monoclinic Mo2Ir3Pt3 (Pm) by DFT-r2SCAN -> electronic DOS in a window of about ±0.4 eV centered on the Fermi energy 0.951 states/eV per atom, MoIr3–MoPt3 mixing energy (P63/mmc endmembers as reference) 73.63 meV/atom
CaWO4 (I41/a) by DFT-HSE06 -> unit-cell parameter a 5.272 Å, cell length c 11.42 Å, D_calc 6.027 g cm⁻³, average nearest-neighbor distance 1.899 Å, mean separation ⟨d⟩ between calcium and its 8 closest neighbors 2.473 Å; vs experimental value: a = 5.242, c = 11.372 Å (scheelite, 298 K, X-ray diffraction), density = 6.1 g/cm³ (scheelite, single crystal)
CrB-type niobium monoboride, Pt(Nb) defect, 1 of 14 replaced by MACE-MPA-0 (machine-learned potential) -> energy of substitution 2.02 eV
cubic NbW2Mo (Fm-3m), (110) face, 9.0 Å slab by DFT-HSE06 -> E_vac − EF 4.67 eV
W3MoS5Te3 (Pm), neutral Te vacancy (site 2 of 3), 24-atom cell, from the pure elements by optB88-vdW (remark: doubtful: it includes the strain energy of another functional's geometry) -> formation energy 1.73 eV
rhombohedral Y4PdCu2Zn (R-3m), (11-20) face, 9.8 Å slab by DFT-HSE06 -> calculated bandgap energy 0.00 eV
rhombohedral InGa5P6 (R3), Si(In) defect, 1 of 4 replaced by DFT-r2SCAN (remark: doubtful) -> energy of substitution 1.29 eV
In5Ga2P5As2 (Cm), Zn substituting for Ga (next to 4 P), 1 in 6 by DFT-PBEsol (remark: doubtful) -> energy of substitution 0.71 eV
M-type gadolinium tantalate (C2/c) by DFT-HSE06 -> maximum local spin moment 6.843 μB
orthorhombic Pt2Co3Cu3 (C222) by DFT-PBEsol -> formation energy per atom 0.03 eV/atom
IrPdZnSn (I-4m2), (100) surface, 12.4 Å film by DFT (LDA) (remark: doubtful: it includes the strain energy of another functional's geometry) -> specific surface energy 1.75 J m⁻²
tetragonal MgPd4In3 (I4/mmm), neutral Pd(In) defect (8-fold site), 32-atom host supercell by optB88-vdW -> electronic DOS in a window of about ±0.4 eV centered on the Fermi energy 0.364 states/eV per atom
monoclinic Mg3ZnLa4Sn4 (C2/m) by DFT-r2SCAN -> D_calc 5.700 g cm⁻³, average nearest-neighbor distance 3.150 Å, unit-cell parameter a 6.448 Å, b-axis length 16.39 Å, cell length c 6.445 Å, conventional-cell β 90.06 degrees
CoGa5 (I4/mcm), Cd substituting for Ga (2-fold site), 1 in 20 by DFT-r2SCAN -> energy of substitution 1.06 eV
tetragonal Zr2PdAl (P4/mmm), (110) face, 6.4 Å slab by DFT-HSE06 -> calculated bandgap energy 0.00 eV
rhombohedral Cu4Zn3 (R-3), Al(Zn) defect, 1 of 12 replaced by DFT-PBEsol -> energy of substitution -0.41 eV
orthorhombic In2Ag2Au2BiSb (Amm2) by DFT-PBEsol -> formation energy per atom -0.05 eV/atom
cubic manganese mononitride (Fm-3m), Cl(N) defect, 1 of 16 replaced by HISS (remark: not the ground state) -> total spin moment per cell 63.56 μB, maximum local spin moment 3.749 μB
Sr3CaIrO6 (R-3c), Cl substituting for O, 1 in 24 by DFT-PBEsol -> energy of substitution 1.80 eV
orthorhombic ordered Cd0.625Hg0.375Te (Fmm2), Ga(Hg) defect (site 1 of 2), 1 of 6 replaced by DFT-HSE06 -> calculated max. energy gap near EF 0.712 eV, calculated energy gap between occupied and unoccupied states 0.000 eV
orthorhombic Pb4SnSe2Te3 (Imm2), (100) face, 8.9 Å slab by HSE12s -> calculated bandgap energy 1.19 eV
hexagonal LaHCl2 (P6_3/mmc), neutral Li(i) defect, 32-atom host supercell by r2SCAN+D3(BJ) -> largest displacement of a host atom 0.267 Å
hexagonal Ti6ZnAs2 (P-62m), (10-10) face, 17.8 Å slab by DFT (LDA) -> electronic DOS in a window of about ±0.2 eV centered on the Fermi energy 1.062 states/eV per atom
trigonal MnPt2Ni9 (P-3m1), (0001) face, 12.4 Å slab by DFT-r2SCAN -> E_vac − EF 4.92 eV